Computed values

1. Zn3In2Se6 (space group R3), +2.25% uniaxial strain along [11-20]: r2SCAN meta-GGA hole conductivity effective mass (directional harmonic mean) 0.376 m₀, strain energy 2.267 meV/atom, tension-positive uniaxial stress 1.304 GPa
2. monoclinic GaPRb (space group C2/m): r2SCAN meta-GGA hole conductivity effective mass (directional harmonic mean) 0.428 m₀, Voigt–Reuss–Hill shear modulus 20.80 GPa, VRH Young's modulus 50.84 GPa, polycrystalline Poisson's ratio ν (Hill average) 0.222, isotropic aggregate VP 3.800 km/s
3. CuAg3Hg2Si2S8 (space group P1), at 0.5 GPa: GGA-PBEsol hole conductivity effective mass (directional harmonic mean) 0.499 m₀
4. rhombohedral CaGe₃Ni₃O₁₂Si (space group R3̄): r2SCAN meta-GGA (remark: doubtful) hole conductivity effective mass (directional harmonic mean) 5.212 m₀
5. monoclinic BiCu₂O₂Se₂Y (space group Cm): r2SCAN meta-GGA hole conductivity effective mass (directional harmonic mean) 0.744 m₀, ΔE relative to the P4mm configuration 4.374 meV/atom
6. chalcopyrite CdSiAs2 (space group I-42d), -0.75% biaxial strain in the (100) plane: vdW-DF2 hole conductivity effective mass (directional harmonic mean) 0.090 m₀
7. cubic AuCs (space group Pm3̄m), 2 GPa: GGA-PBEsol hole conductivity effective mass (directional harmonic mean) 0.089 m₀
8. Ba2Si3O8 (space group P21), -1.5% biaxial strain in the (001) plane: PBEsol+D3(BJ) (remark: doubtful: the cell isn't fully relaxed) hole conductivity effective mass (directional harmonic mean) 4.870 m₀, strain energy 2.434 meV/atom, mean in-plane stress (negative in compression) -1.750 GPa